When substitutional Cu on the Ir site in IrNi2Ge (P4/mmm, tetragonal) (1 in 8) is calculated with r2SCAN+SOC, the density of electronic states g(E) within roughly 0.4 eV on either side of the Fermi level is 0.712 states/eV per atom.
We ran mBEEF on Cd substituting for Al in B2 PdAl (Pm-3m) (1 in 16) and found that its density of electronic states g(E) within roughly 0.4 eV on either side of the Fermi level is 0.312 states/eV per atom.